DFT results

* Rb3Ag2AuCl6 (C2/m, No. 12): DFT-PBEsol formation energy -1.1 eV/atom
* KCoSe2 (R3m, No. 160): RPA@r2SCAN formation energy -0.7 eV/atom